Simulation summary

Task: estimate the DFT-HSE06 result for Sr3Sc4O9 in R3.
Answer: E_form -3.36 eV per atom

Task: estimate the DFT-r2SCAN result for TiMoN2 in P63/mmc.
Answer: E_form -1.04 eV per atom

Q: What does r²SCAN+rVV10 give for Ti4NbTe8 in C2/m?
A: The E_form is -0.78 eV per atom.

Task: estimate the DFT-r2SCAN result for MnVTe3 in P-31c.
Answer: E_form -0.50 eV per atom

Q: What does LAK give for K4ZnP2 in R-3m?
A: The E_form is -0.56 eV per atom.

Q: What does DFT-r2SCAN give for FeCuZn in P4/nmm?
A: The E_form is 0.00 eV per atom.

Q: What does DFT-r2SCAN give for Li3OCl in P63/mmc?
A: The E_form is -1.83 eV per atom.

Q: What does r²SCAN+U give for swedenborgite BaCaFe4O7 in Pna21?
A: The E_form is -2.11 eV per atom.

Q: What does DFT-HSE06 give for Gd2HgO4 in C2/m?
A: The E_form is -2.65 eV per atom.

Q: What does DFT-r2SCAN give for ErFeIr in Imma?
A: The E_form is -0.67 eV per atom.

Task: estimate the r²SCAN+rVV10 result for In2TeSe in P-6m2.
Answer: E_form -0.53 eV per atom

Q: What does r²SCANh give for Cu3AsSe2S2 in C2?
A: The E_form is -0.27 eV per atom.

Task: estimate the DFT-r2SCAN result for Cu2CdGeTe3Se in Cm.
Answer: E_form -0.27 eV per atom

Q: What does DFT-r2SCAN give for TbFeGe2 in P21/m?
A: The E_form is -0.49 eV per atom.

Task: estimate the r²SCAN+rVV10 result for HfTe4 in P4/mcc.
Answer: E_form -0.58 eV per atom

Q: What does DFT-HSE06 give for CuV2O6 in P-1?
A: The E_form is -2.03 eV per atom.